Computed values

1. hydroxylated ($\bar{1}$11) surface of monoclinic ZrO$_2$ with 4.5 bridging OH groups per nm², surface Zr atom (bonded to 6 O, and to O of the adsorbate; 1.6 Å below the adsorbate-free surface's top heavy atom) beside adsorbed atomic O, areal coverage of 0.75 per square nanometer: HSE06 ΔSCF on r2SCAN+rVV10 geometries (remark: its lab check passed, but had no case like this; a bond of the surface opens; less sure for a transition metal in a compound) zirconium 3d5/2 core-electron binding energy shift (ΔCEBE) from the same level in the substrate -0.04 eV
2. hydroxylated monoclinic HfO2(-111), with 2.3 terminal OH and 2.3 bridging OH per nm², Zr atom (in H2O2Zr; bonded to 2 O, and to 2 O of the surface) of the adsorbed product of the step O-H* + O-Zr(OH)3* → (O)2Zr(OH)2* + H2O (earlier: ZrCl4 binds at O-H and loses Cl as HCl, then H2O replaces the grafted group's Cl with OH, releasing HCl (three times)), coverage 0.76 per nm²: r2SCAN ΔSCF on r2SCAN+rVV10 geometries (remark: not checked against measurements; the product may have lower forms; less sure for a transition metal in a compound) ΔBE(Zr 3d5/2) vs. gas-phase ZrCl$_4$ (reference Zr bonded to 4 Cl) -2.41 eV, ΔBE_initial(Zr 3d5/2) vs. Zr bonded to 4 Cl in ZrCl$_4$(g) -1.72 eV, final-state relaxation contribution to the Zr 3d5/2 chemical shift from zirconium bonded to 4 chlorine atoms in the free ZrCl$_4$ molecule -0.69 eV